DFT results

amorphous indium-gallium oxide (1:1 In:Ga), O atom (bonded to 3 In and 1 Ga; 3.53 Å from the defect) at an O vacancy holding one H (charge +1; as H on metal; the missing O was bonded to 1 In and 2 Ga; nearest metals Ga at 1.7 Å, In at 2.2 Å, Ga at 2.8 Å, In at 3.4 Å and Ga at 3.6 Å) / LAK on r2SCAN geometries (remark: such values missed their lab check; a learned potential made the glass; includes a lasting rearrangement of the glass) / ¹⁷O C_Q -2.13 MHz
organosilica glass (SiCOH) with Si:CH3 = 3:2 (model composition Si27C18O45H54), reaction Si-O + H2S → Si-SH + H-O of one molecule with one Si-O bond, scission of a representative 1.63 Å bond, with 3 O and 1 C around the attacked silicon and 2 Si subtending 148° at the leaving oxygen / PBE0-D3(BJ) on r2SCAN+rVV10 geometries (remark: the same calculation in r2SCAN+rVV10 missed its lab check on reaction energies; the glass is a bond-switching model) / ΔEr with respect to the isolated gas molecule and the empty glass host (exothermic if < 0) 0.69 eV